r2SCAN run on MoPt14Zn [P4/mmm] finished: permittivity at 633 nm (ε1) = -23, permittivity at 633 nm (ε2) = 30
r2SCAN run on BeZnSn2As4 [I-42m] finished: mean electron effective mass = 0.14 electron masses
r2SCAN+U run on V4O5(PO4)2 [P1] finished: effective density of valence states at 300 K = 3.7e+20 per cm³, distance to the next valence band of its spin = 0.10 eV, distance to the valence top of the other spin = 1.38 eV
r2SCAN with spin–orbit coupling run on C6H8ClCuN2 [C2/c] finished: valence spin splitting = 0.00 meV, valence spin splitting coefficient α = 0.00 eV Å, conduction spin splitting = 0.00 meV, conduction spin splitting coefficient α = 0.00 eV Å